Relaxed structures from a DFT study of Ru on Bi's site in BiSbTe3 (P2/m)

They can include metastable forms and reference structures, such as a clean host or a free molecule. Learned potentials proposed many of the starting structures, and made any amorphous part.

A periodic cell (Bi9RuSb10Te30, charge +1, net moment 2 μB), relaxed in HSE06:
50
Lattice="-7.5259 8.6777 0.0044 5.0161 4.3389 10.3884 2.5098 8.6777 -10.3928" pbc="T T T"
Sb 1.33 10.819 -8.409
Bi -2.5 13.048 -8.382
Te -3.624 15.511 -7.029
Te 0.106 8.664 -6.734
Te 0.126 12.995 -6.73
Te -1.201 6.515 -3.72
Te 2.43 8.665 -3.674
Te -1.196 10.859 -3.723
Te 2.483 13.011 -3.661
Te -1.207 15.134 -3.676
Te -5.124 13.001 -3.621
Sb 1.247 6.5 -1.975
Bi -2.486 8.679 -2.015
Sb -6.289 10.838 -1.958
Sb 1.256 10.793 -1.977
Bi -2.485 13.015 -2.024
Bi 4.993 12.976 -2.042
Bi -2.506 17.325 -1.994
Sb 1.262 15.163 -1.893
Te -0.012 4.349 -0.005
Te 0.011 8.691 0.001
Te 3.755 10.851 -0.004
Te 0.01 13.009 0.001
Te -3.753 15.192 0.008
Te 3.768 15.17 -0.006
Te 0.02 17.332 0.001
Te -3.89 6.737 0.176
Te -7.276 8.67 0.206
Te -3.908 10.629 0.183
Ru -5.046 8.667 1.722
Bi 2.496 4.326 2.009
Sb -1.308 6.503 1.995
Sb -1.304 10.852 1.998
Sb 6.307 10.902 1.996
Bi 2.467 13.032 2.045
Sb -1.237 15.212 2.021
Bi 2.473 8.677 2.066
Te -2.862 8.671 3.308
Te 1.416 1.84 3.381
Te 5.142 8.692 3.681
Te 1.14 10.824 3.744
Te -2.445 12.992 3.672
Te 1.197 15.213 3.749
Te 1.141 6.501 3.751
Te 3.798 6.543 6.672
Te -3.655 10.829 6.686
Te -0.088 13.047 6.735
Te -0.103 8.705 6.76
Bi 2.536 8.665 8.348
Sb -1.24 10.847 8.386

A periodic cell (Bi9RuSb10Te30, net moment 1 μB), relaxed in HSE06:
50
Lattice="-7.5259 8.6777 0.0044 5.0161 4.3389 10.3884 2.5098 8.6777 -10.3928" pbc="T T T"
Sb 1.334 10.824 -8.432
Bi -2.488 13.058 -8.384
Te -3.621 15.521 -7.055
Te 0.121 8.664 -6.751
Te 0.118 13.017 -6.722
Te -1.207 6.502 -3.717
Te 2.426 8.672 -3.676
Te -1.199 10.85 -3.727
Te 2.487 13.009 -3.662
Te -1.211 15.139 -3.683
Te -5.114 13.014 -3.64
Sb 1.246 6.493 -1.99
Bi -2.511 8.67 -2.006
Sb 1.252 10.792 -1.982
Bi -2.491 13.012 -2.04
Bi 5.012 12.966 -2.029
Bi -2.501 17.319 -1.996
Sb -6.3 10.848 -1.946
Sb 1.283 15.158 -1.905
Te 0 4.341 -0.035
Te 0.013 8.693 -0.008
Te 3.751 10.85 -0.007
Te 0.006 13.006 -0.001
Te -3.749 15.19 -0.002
Te 3.751 15.166 -0.031
Te 0.018 17.328 -0.012
Te -3.888 6.729 0.164
Te -7.282 8.691 0.176
Te -3.899 10.634 0.18
Ru -5.012 8.679 1.739
Bi 2.485 4.327 2.002
Sb -1.315 6.507 1.989
Sb -1.299 10.861 1.983
Sb 6.313 10.897 1.966
Bi 2.476 13.036 2.039
Sb -1.236 15.21 2.01
Bi 2.467 8.67 2.051
Te 1.399 1.84 3.349
Te -2.845 8.668 3.293
Te 5.147 8.702 3.658
Te 1.15 10.828 3.735
Te -2.44 12.998 3.663
Te 1.199 15.219 3.745
Te 1.145 6.503 3.753
Te 3.794 6.544 6.69
Te -3.663 10.825 6.684
Te -0.097 13.028 6.748
Te -0.105 8.691 6.758
Bi 2.512 8.671 8.357
Sb -1.256 10.836 8.419

A periodic cell (Bi9RuSb10Te30, charge -1), relaxed in HSE06:
50
Lattice="-7.5259 8.6777 0.0044 5.0161 4.3389 10.3884 2.5098 8.6777 -10.3928" pbc="T T T"
Sb 1.347 10.833 -8.423
Bi -2.489 13.069 -8.372
Te -3.603 15.528 -7.054
Te 0.136 8.668 -6.753
Te 0.124 13.026 -6.721
Te -1.21 6.501 -3.712
Te 2.427 8.675 -3.665
Te -1.21 10.851 -3.714
Te -1.22 15.12 -3.652
Te -5.102 13.039 -3.631
Te 2.498 12.991 -3.643
Sb 1.243 6.493 -1.99
Bi -2.519 8.675 -1.994
Sb 1.264 10.804 -1.972
Bi -2.499 12.991 -2.002
Bi 5.032 12.975 -1.983
Bi -2.499 17.312 -1.977
Sb -6.311 10.854 -1.938
Sb 1.282 15.144 -1.901
Te 0.003 4.33 -0.042
Te 0.009 8.691 0.006
Te 3.737 10.843 -0.007
Te 0.021 13.018 -0.007
Te -3.75 15.194 0.003
Te 3.75 15.165 -0.027
Te 0.023 17.323 -0.005
Te -7.305 8.687 0.15
Te -3.889 6.735 0.175
Te -3.888 10.64 0.18
Ru -5.028 8.688 1.723
Bi 2.471 4.327 2.011
Sb -1.325 6.533 1.985
Sb -1.316 10.827 1.977
Sb 6.353 10.902 1.973
Bi 2.477 13.025 2.046
Sb -1.242 15.197 2.02
Bi 2.476 8.675 2.075
Te 1.411 1.845 3.345
Te -2.863 8.676 3.276
Te 5.156 8.677 3.669
Te -2.455 12.986 3.659
Te 1.197 15.214 3.747
Te 1.141 6.51 3.754
Te 1.176 10.825 3.752
Te 3.775 6.534 6.71
Te -3.667 10.829 6.705
Te -0.103 13.025 6.749
Te -0.105 8.689 6.755
Bi 2.491 8.677 8.367
Sb -1.257 10.846 8.42

A periodic cell (Bi9RuSb10Te30, charge +3), relaxed in DD-RSH-CAM with forces of up to 0.11 eV/Å left:
50
Lattice="-7.5259 8.6777 0.0044 5.0161 4.3389 10.3884 2.5098 8.6777 -10.3928" pbc="T T T"
Te -4.758 17.364 -10.053
Sb 1.314 10.805 -8.393
Bi -2.514 13.041 -8.381
Te -3.638 15.497 -6.987
Te 0.111 8.675 -6.687
Te 0.112 12.962 -6.701
Te -1.171 6.537 -3.761
Te -1.189 10.873 -3.767
Te 2.439 8.666 -3.735
Te 2.473 13.021 -3.713
Te -1.22 15.138 -3.731
Te -5.138 12.949 -3.607
Bi 4.993 12.975 -2.105
Sb 1.244 6.513 -1.993
Bi -2.487 8.68 -2.03
Sb 1.27 10.812 -2.021
Bi -2.493 13.003 -2.035
Bi -2.513 17.347 -2.04
Sb -6.286 10.813 -1.94
Sb 1.231 15.166 -1.937
Te -0.015 4.316 -0.011
Te 0.004 8.658 0.019
Te 3.772 10.856 0.007
Te 0.042 13.015 0.001
Te -3.735 15.216 -0.002
Te 3.811 15.173 -0.009
Te 0.017 17.365 0.025
Te -3.912 6.752 0.189
Te -3.928 10.61 0.212
Ru -5.089 8.666 1.801
Bi 2.498 4.347 2.009
Sb -1.333 6.522 2.002
Sb -1.324 10.851 2.019
Sb 6.277 10.879 2.033
Sb -1.239 15.229 2.015
Bi 2.459 8.667 2.082
Bi 2.443 13.025 2.077
Te -2.859 8.665 3.346
Te 1.432 1.845 3.395
Te 5.139 8.683 3.719
Te -2.465 12.995 3.7
Te 1.126 6.491 3.796
Te 1.126 10.821 3.79
Te 1.192 15.221 3.79
Te 3.814 6.549 6.635
Te -3.655 10.836 6.577
Te -0.069 8.715 6.685
Te -0.06 13.077 6.662
Bi 2.548 8.672 8.34
Sb -1.198 10.848 8.259

A periodic cell (Bi9RuSb10Te30, charge +2, net moment 3 μB), relaxed in DD-RSH-CAM:
50
Lattice="-7.5259 8.6777 0.0044 5.0161 4.3389 10.3884 2.5098 8.6777 -10.3928" pbc="T T T"
Sb 1.326 10.826 -8.398
Bi -2.497 13.033 -8.371
Te -3.624 15.524 -6.992
Te 0.121 8.673 -6.709
Te 0.127 12.993 -6.704
Te -1.197 6.525 -3.75
Te -1.197 10.851 -3.758
Te 2.439 8.665 -3.703
Te 2.468 13.012 -3.689
Te -1.204 15.133 -3.707
Te -5.129 13.002 -3.642
Bi 4.997 12.967 -2.069
Sb 1.246 6.501 -1.975
Bi -2.486 8.679 -2.045
Sb -6.288 10.833 -1.988
Sb 1.258 10.797 -1.997
Bi -2.485 13.013 -2.042
Bi -2.502 17.335 -2.017
Sb 1.248 15.166 -1.91
Te -0.016 4.348 -0.011
Te -0.001 8.68 0.012
Te 3.765 10.851 0.001
Te 0.007 12.992 0.014
Te -3.755 15.176 0.024
Te 3.771 15.177 0.013
Te 0.025 17.339 0.012
Te -3.91 6.72 0.169
Te -7.277 8.679 0.233
Te -3.907 10.632 0.193
Ru -5.034 8.679 1.746
Bi 2.504 4.345 2.024
Sb -1.308 6.509 1.992
Sb -1.299 10.857 2.014
Sb 6.304 10.891 2.004
Sb -1.235 15.217 2.03
Bi 2.479 8.686 2.076
Bi 2.472 13.025 2.063
Te 1.415 1.833 3.423
Te -2.854 8.668 3.353
Te 5.143 8.692 3.709
Te -2.451 12.996 3.703
Te 1.146 6.506 3.771
Te 1.147 10.821 3.785
Te 1.205 15.21 3.78
Te 3.801 6.539 6.642
Te -3.679 10.822 6.629
Te -0.11 8.69 6.732
Te -0.092 13.055 6.682
Bi 2.528 8.664 8.341
Sb -1.242 10.854 8.354

A periodic cell (Bi9RuSb10Te30, charge +1, net moment 2 μB), relaxed in DD-RSH-CAM:
50
Lattice="-7.5259 8.6777 0.0044 5.0161 4.3389 10.3884 2.5098 8.6777 -10.3928" pbc="T T T"
Sb 1.325 10.818 -8.416
Bi -2.491 13.043 -8.363
Te -3.62 15.517 -6.992
Te 0.112 8.664 -6.707
Te 0.124 12.997 -6.694
Te -1.209 6.521 -3.756
Te -1.205 10.853 -3.755
Te 2.429 8.667 -3.701
Te -5.121 13.011 -3.656
Te 2.476 13.009 -3.686
Te -1.209 15.141 -3.708
Bi 5.007 12.973 -2.059
Sb 1.246 6.496 -1.989
Bi -2.489 8.68 -2.033
Sb -6.305 10.841 -1.964
Sb 1.256 10.798 -1.983
Bi -2.492 13.016 -2.04
Bi -2.5 17.33 -2.015
Sb 1.261 15.163 -1.909
Te -0.012 4.345 -0.013
Te 0.009 8.687 0.004
Te 3.749 10.852 -0.005
Te 0.007 13.009 0.001
Te -3.755 15.185 0.015
Te 3.76 15.177 -0.005
Te 0.019 17.335 0.001
Te -3.888 6.723 0.178
Te -7.289 8.67 0.19
Te -3.904 10.634 0.185
Ru -5.03 8.668 1.748
Bi 2.493 4.334 2.025
Sb -1.301 6.504 2.012
Sb -1.3 10.843 2.013
Sb 6.313 10.907 1.99
Sb -1.237 15.21 2.031
Bi 2.48 8.682 2.085
Bi 2.473 13.023 2.06
Te -2.845 8.666 3.343
Te 1.409 1.838 3.416
Te 5.145 8.69 3.713
Te -2.446 12.991 3.701
Te 1.161 6.497 3.791
Te 1.154 10.82 3.787
Te 1.205 15.211 3.776
Te 3.785 6.542 6.633
Te -3.665 10.826 6.643
Te -0.101 8.699 6.727
Te -0.094 13.051 6.709
Bi 2.522 8.668 8.332
Sb -1.249 10.849 8.385

A periodic cell (Bi9RuSb10Te30, net moment 1 μB), relaxed in DD-RSH-CAM:
50
Lattice="-7.5259 8.6777 0.0044 5.0161 4.3389 10.3884 2.5098 8.6777 -10.3928" pbc="T T T"
Sb 1.33 10.825 -8.427
Bi -2.487 13.054 -8.371
Te -3.619 15.522 -7.029
Te 0.122 8.664 -6.728
Te 0.119 13.009 -6.696
Te -1.206 10.849 -3.758
Te -1.21 6.506 -3.747
Te 2.427 8.675 -3.7
Te -5.117 13.023 -3.667
Te 2.481 13.008 -3.688
Te -1.208 15.142 -3.71
Bi -2.497 13.011 -2.05
Sb 1.246 6.498 -1.996
Bi -2.512 8.673 -2.016
Sb 1.249 10.798 -1.991
Sb -6.305 10.852 -1.959
Bi 5.017 12.969 -2.04
Bi -2.501 17.322 -2.009
Sb 1.279 15.158 -1.917
Te -0.002 4.344 -0.034
Te 0.011 8.692 -0.005
Te 3.75 10.851 -0.004
Te 0.004 13.004 0
Te -3.749 15.187 0
Te 3.757 15.169 -0.026
Te 0.018 17.329 -0.009
Te -3.889 6.723 0.162
Te -7.291 8.688 0.173
Te -3.893 10.64 0.18
Ru -5.013 8.678 1.75
Bi 2.491 4.328 2.013
Sb -1.31 6.503 1.994
Sb -1.292 10.859 1.988
Sb 6.31 10.891 1.969
Sb -1.236 15.206 2.016
Bi 2.472 8.671 2.065
Bi 2.479 13.034 2.053
Te -2.843 8.667 3.313
Te 1.403 1.84 3.378
Te 5.146 8.697 3.684
Te -2.437 12.997 3.689
Te 1.149 6.498 3.783
Te 1.159 10.827 3.768
Te 1.203 15.219 3.777
Te 3.787 6.542 6.655
Te -0.109 8.689 6.734
Te -3.665 10.823 6.656
Te -0.099 13.03 6.724
Bi 2.508 8.674 8.345
Sb -1.258 10.837 8.416

A periodic cell (Bi9RuSb10Te30, charge -1), relaxed in DD-RSH-CAM:
50
Lattice="-7.5259 8.6777 0.0044 5.0161 4.3389 10.3884 2.5098 8.6777 -10.3928" pbc="T T T"
Sb 1.347 10.832 -8.418
Bi -2.488 13.067 -8.359
Te -3.601 15.531 -7.029
Te 0.136 8.667 -6.727
Te 0.126 13.019 -6.693
Te -1.215 6.503 -3.742
Te 2.429 8.678 -3.691
Te -1.215 10.851 -3.745
Te -5.104 13.043 -3.657
Te 2.493 12.992 -3.67
Te -1.219 15.125 -3.682
Sb 1.243 6.496 -1.995
Bi -2.52 8.675 -2.004
Sb 1.261 10.809 -1.981
Bi -2.504 12.988 -2.01
Bi 5.039 12.977 -1.993
Bi -2.498 17.315 -1.992
Sb -6.312 10.856 -1.948
Sb 1.278 15.145 -1.915
Te 0 4.334 -0.041
Te 0.008 8.689 0.008
Te 3.74 10.844 -0.003
Te 0.016 13.014 -0.003
Te -3.75 15.191 0.005
Te 3.756 15.169 -0.023
Te 0.023 17.326 -0.002
Te -7.31 8.684 0.148
Te -3.891 6.729 0.172
Te -3.886 10.644 0.179
Ru -5.027 8.687 1.734
Bi 2.475 4.326 2.023
Sb -1.322 6.53 1.991
Sb -1.311 10.827 1.983
Sb 6.351 10.897 1.976
Sb -1.24 15.194 2.024
Bi 2.479 8.675 2.087
Bi 2.482 13.026 2.059
Te -2.862 8.675 3.298
Te 1.416 1.843 3.373
Te 5.156 8.677 3.694
Te -2.452 12.983 3.686
Te 1.143 6.505 3.786
Te 1.179 10.825 3.783
Te 1.201 15.215 3.78
Te 3.772 6.533 6.677
Te -0.111 8.685 6.73
Te -3.67 10.828 6.675
Te -0.105 13.029 6.723
Bi 2.486 8.681 8.357
Sb -1.258 10.847 8.418
